Compound & Case & Theory & Remark & Shortest Zr–O bond length [Å] & Longest Zr-O bond distance [Å] & Bond length between surface Zr and adsorbate Cl [Å] \\
\hline
bare ($\bar{1}$11) surface of monoclinic ZrO$_{2}$ & surface Zr atom (bonded to 6 O, and to Cl of the adsorbate; 1.3 Å below the adsorbate-free surface's top heavy atom; one of 4 alike) beside the adsorbed product of the step TiCl3* → TiCl2* + Cl* (earlier: TiCl4 dissociates at its bond to Cl), surface coverage 0.75 nm⁻² & r2SCAN+rVV10 & the product may have lower forms & 2.02 & 2.26 & 2.71 \\